single Au atom on suspended 1H-MoS₂ monolayer with a nearest opposite-face pair of S vacancies at 2% biaxial tension | RPBE on r²SCAN+rVV10 geometries (remark: not checked against measurements; the top is a crossing of two electronic states; leaving the opening costs more) | penetration barrier through the sheet from the landing site: 2.40 eV
one Cd atom on free-standing pristine monolayer 1T-SnS2 | r²SCAN+rVV10 (remark: not checked against measurements) | penetration barrier through the sheet from the landing site: 2.26 eV | permeation barrier across the sheet, referenced to the lowest-energy site: 3.38 eV
single Mo adatom on suspended single-layer 1H-MoS₂ containing one S vacancy in its upper face, at 2% biaxial tension | RPBE on r²SCAN+rVV10 geometries (remark: not checked against measurements; the top is a crossing of two electronic states) | E_a for penetration of the sheet from above, from the landing site: 2.66 eV | E_b(bottom→top) through the sheet, referenced to the landing site: 0.64 eV
isolated Al atom on suspended defect-free single-layer h-BN, strained 4% biaxially in tension | r²SCAN+rVV10 (remark: not checked against measurements) | penetration barrier through the sheet from the landing site: 4.70 eV
isolated Cd atom on defective free-standing ML 1H-WS₂ (one V_S, upper S sublayer) | RPBE on r²SCAN+rVV10 geometries (remark: not checked against measurements; assumes that the spin changes freely) | E_a for penetration of the sheet from above, from the landing site: 6.89 eV | E_b(bottom→top) through the sheet, referenced to the landing site: 7.53 eV
single Ag adatom on suspended single-layer 1H-MoS₂ containing one S vacancy in its upper face, at 4% biaxial tension | r²SCAN+rVV10 (remark: not checked against measurements; from below, a trap on the path costs more to leave) | E_a for penetration of the sheet from above, from the landing site: 3.86 eV | E_b(bottom→top) through the sheet, referenced to the landing site: 2.50 eV
one Y atom on free-standing monolayer h-BN with a 21.8° tilt boundary of pentagons and heptagons, with B-B bonds | HSE06+rVV10 on r²SCAN+rVV10 geometries (remark: not checked against measurements) | E_a for penetration of the sheet from above, from the landing site: 4.77 eV | E_b(bottom→top) through the sheet, referenced to the landing site: 4.77 eV
single Li atom on free-standing ML 1H-WSe₂ with an in-plane Se divacancy, both vacancies in the top face at adjacent sites | r²SCAN+rVV10 (remark: not checked against measurements) | E_a for penetration of the sheet from above, from the landing site: 3.95 eV | E_b(bottom→top) through the sheet, referenced to the landing site: 3.58 eV
one Cr atom on a substrate-free InSe single layer with an isolated Se vacancy in the uppermost Se plane | rev-vdW-DF2 on r²SCAN+rVV10 geometries (remark: not checked against measurements; a trap on the path costs more to leave; from below, a trap on the path costs more to leave) | E_a for penetration of the sheet from above, from the landing site: 0.69 eV | E_b(bottom→top) through the sheet, referenced to the landing site: 0.39 eV
single Na atom on freestanding monolayer 1H-WS₂ with one W and three adjacent S atoms removed from the upper face | HSE06+rVV10 on r²SCAN+rVV10 geometries (remark: not checked against measurements) | E_a for penetration of the sheet from above, from the landing site: 1.66 eV | E_b(bottom→top) through the sheet, referenced to the landing site: 1.66 eV
lone potassium adatom on suspended monolayer graphene with a carbon monovacancy | HSE06+rVV10 on r²SCAN+rVV10 geometries (remark: not checked against measurements) | penetration barrier through the sheet from the landing site: 9.03 eV
one Sn atom on free-standing pristine monolayer 1T-HfS2 | HSE06+rVV10 on r²SCAN+rVV10 geometries (remark: not checked against measurements; assumes that the spin changes freely) | penetration barrier through the sheet from the landing site: 4.15 eV
single Ca atom on free-standing ML 1H-MoS₂ with a pair of nearest-neighbour vacant S columns | RPBE on r²SCAN+rVV10 geometries (remark: not checked against measurements; assumes that the spin changes freely) | penetration barrier through the sheet from the landing site: 4.13 eV
isolated Au atom on defective free-standing ML 1H-WSe₂ (one V_Se, upper Se sublayer) | RPBE on r²SCAN+rVV10 geometries (remark: not checked against measurements) | E_a for penetration of the sheet from above, from the landing site: 5.35 eV | E_b(bottom→top) through the sheet, referenced to the landing site: 3.84 eV
isolated Na atom on a suspended pristine 1H-MoS₂ monolayer | r²SCAN+rVV10 (remark: not checked against measurements) | penetration barrier through the sheet from the landing site: 8.12 eV
single Ir adatom on suspended single-layer 1H-MoS₂ containing one S vacancy in its upper face, at 4% biaxial tension | HSE06+rVV10 on r²SCAN+rVV10 geometries (remark: not checked against measurements; leaving the opening costs more) | E_a for penetration of the sheet from above, from the landing site: 1.66 eV | E_b(bottom→top) through the sheet, referenced to the landing site: 1.66 eV